Computed values

Q: What does r2SCAN+rVV10 give for ruthenocene (RuCp2) on the adsorbate-free Ir(111) surface (molecularly adsorbed at 0.98 per nm²) (remark: partly dissociated, with a bond stretched by over 18%; at best metastable, as a reacted form is lower in r2SCAN+rVV10)?
A: The shortest Ru-Ir bond length between adsorbate and surface is 2.60 angstrom, the shortest C-Ir bond length between adsorbate and surface is 2.10 angstrom, the shortest H-Ir bond length between adsorbate and surface is 1.94 angstrom, the largest change in Ru-C bond length on adsorption is 0.719 angstrom, the largest change in C-C bond length on adsorption is 0.088 angstrom and the largest change in C-H bond length on adsorption is 0.074 angstrom.